Simulation summary

1. AuScAsCl (space group No. 156): LDA (remark: doubtful: it relaxed to a cell whose proportions differ from the given one's by over 8%) near-Fermi-level density of states (DOS, window half-width ≈ 0.2 eV) 0.563 states/eV per atom, Fermi velocity averaged over the Fermi surface 2.314 10⁵ m/s